Simulation summary

Compound  Symmetry  Case  Theory  Remark  Result
AlGaInP3  P3m1, trigonal  -  DFT-PBEsol  -  B_0 78 GPa
Cr5Ir  P4/mmm  -1% biaxial strain in the (100) plane  DFT-r2SCAN  doubtful  c 8.963 Å; D_calc 9.601 g/cm³; mean nearest-neighbour distance 2.543 Å; shortest bond length from Ir to its first coordination sphere 2.634 Å; longest Ir–neighbour distance in the first coordination sphere 3.010 Å; lattice strain perpendicular to the (100) planes 0.495 %